unsupported 6-cation-layer (001) slab cleaved from ferroelectric o-ZrO₂ (Pca21), bulk polarization along c, pristine surfaces, named by the polarization of the unrelaxed slab
functional: HSE06 on r2SCAN+rVV10 geometries
remark: not checked against measurements; the film left that phase as it relaxed, and what it became depends on the search
excess energy per surface area (mean of both faces, relative to the crystal): 1.276 J/m²
energy relative to the bulk monoclinic (P21/c) phase: 416.9 meV per cation